DFT results

Ru(0001) with 1 ML of H in fcc sites, surface Ru atom (bonded to 2 H and 9 Ru; level with the adsorbate-free surface's top heavy atom; one of 3 alike) beside reacted HfCp(NMe2)3 (turned into C11H24HfN3 (with H from the slab, with no bond to the surface)), adsorbate coverage of 0.99 per nm² | r2SCAN ΔSCF on r2SCAN+rVV10 geometries (remark: its lab check passed, but had no case like this; other products may be lower) | ruthenium 3d5/2 electron binding energy below the Fermi level after calibration against a single experimental peak 279.72 eV | Ru 3d5/2 chemical shift referenced to the substrate's own Ru 3d5/2 line -0.28 eV | Ru 3d5/2 CLS in the initial-state approximation, relative to the substrate peak -0.22 eV | Ru 3d5/2 core-level shift from the substrate line (final-state part only) -0.06 eV
clean RuAl(110) surface, surface Ru atom (bonded to 6 Al and 4 Ru, and to Br of the adsorbate; 0.1 Å above the adsorbate-free surface's top heavy atom) beside intact adsorbed HBr, adsorbate coverage of 1.00 per nm² | PBEsol ΔSCF on r2SCAN+rVV10 geometries (remark: its lab check passed, but had no case like this; its calibration, in a metal, may not carry over; at best metastable, as a reacted form is lower) | ruthenium 3d5/2 electron binding energy below the Fermi level after calibration against a single experimental peak 278.76 eV